Simulation summary

At the HSE06 on r2SCAN+rVV10 geometries level, a free-standing (001) slab of monoclinic (P21/c) HfO2 with 6 cation layers (H2O coverage of 2 per 26 Å² on each side) (remark: not checked against measurements; sensitive to the arrangement of H; the k-mesh can miss a band edge) shows a mean ionization potential (IP) of the top and bottom surfaces of 7.06 eV, a depth of the conduction band minimum below the vacuum level, averaged over both faces of 1.29 eV and a computed E_g (counting any surface states) of 5.77 eV.
According to ωB97X-D3(BJ), the SiBr4 + SiCl3 → SiBr3 + SiBrCl3 TS (abstraction, gas phase) (doublet reaction channel) has a length of the breaking Si–Br bond of 2.42 Å, a MBO of the breaking Si–Br bond of 0.79, a r(Si–Br) for the bond being formed of 2.49 Å and a MBO of the forming Si–Br bond of 0.69.
According to transition-state theory on HSE06-D3(BJ)//r2SCAN+rVV10, (cyclopentadienyl)tris(dimethylamido)hafnium adsorbed on a full inhibitor layer of acetic acid (bound by AcOH + OH* → C2H3O2* + H2O; 3.4 per nm²), less one molecule per cell, on a-SiO2 slab with 4.1 surface OH per nm² (1.45 nm² supercell, gas pressure 10 Pa) (remark: not checked against measurements; one patch of a glass that a learned potential made; the slab has a lower form; with estimated vibrations) has a lg θ_eq for molecular adsorption at 250 °C, with no reactions considered of -6.8.
At the ωB97X-D3(BJ) level, gaseous CoF2(OH)⁺ (sextet, cation of: difluoro(hydroxo)cobalt) (remark: a ground state's spin is unsure) shows a zero-point energy E_ZP of 0.425 eV, a lowest harmonic vibrational wavenumber of 96 cm-1 and a highest vibrational frequency in the harmonic approximation of 3592 cm-1.
According to optB88-vdW//rev-vdW-DF2, SiH3 on NiSi(111) with mixed Ni/Si termination (surface cell area 1.16 nm²) (remark: not checked against measurements) has an average formation energy per adsorbate with respect to SiH4 and H2 gases, 0.9 adsorbates/nm² of -0.89 eV, an average formation energy per adsorbate with respect to SiH4 and H2 gases, 2.6 adsorbates/nm² of -0.86 eV, an average formation energy per adsorbate with respect to SiH4 and H2 gases, 3.5 adsorbates/nm² of -0.79 eV, an average formation energy per adsorbate with respect to SiH4 and H2 gases, 4.3 adsorbates/nm² of -0.71 eV, an average formation energy per adsorbate with respect to SiH4 and H2 gases, 5.2 adsorbates/nm² of -0.64 eV and an average formation energy per adsorbate with respect to SiH4 and H2 gases, 6.0 adsorbates/nm² of -0.53 eV.
At the r2SCAN with HSE06 band edges level, a Re_Ga center in zincblende gallium monoarsenide (under the most favourable growth conditions for the dopant, Δμ_Re = 0 eV and Δμ_Ga = -0.75 eV relative to the elemental phases) (remark: not checked against measurements) shows an E_form at the VBM (q = +2) of 2.16 eV, an E_form at the VBM (q = +1) of 2.10 eV, an E_form at the VBM (q = 0) of 2.37 eV, an E_form at the VBM (q = -1) of 3.80 eV, an E_form at the VBM (q = -2) of 5.50 eV and a defect formation energy at mid-gap of 2.37 eV.
At the harmonic transition-state theory on r2SCAN+rVV10//rev-vdW-DF2 level, the dissociation of CH3CH2C* into CH3CHC* and H* on N-terminated ε-TaN(10-11) (remark: the same calculation in rev-vdW-DF2 missed its lab check on barriers; the barrier may be too low, as DFT didn't follow the whole path) shows a 200 °C forward rate constant, log10(k/s⁻¹) of 7.7, a 300 °C forward rate constant, log10(k/s⁻¹) of 8.6, a 400 °C forward rate constant, log10(k/s⁻¹) of 9.3 and a log10(k_rev/s⁻¹) at 300 °C, per site at unit coverages of 4.1.
At the r2SCAN on r2SCAN+rVV10 geometries level, a C atom (bonded to 3 H and C; one of 3 alike) of intact adsorbed GaEt3 on (111) surface of TiN with a full oxygen overlayer where the next nitrogen layer would lie and hydrogen on every third oxygen atom (at a coverage of 1.08/nm²) (remark: an idealized termination) shows a ground-state Bader charge of C of -0.04 e and a difference between the highest and lowest initial-state C 1s shifts of like atoms of 0.10 eV.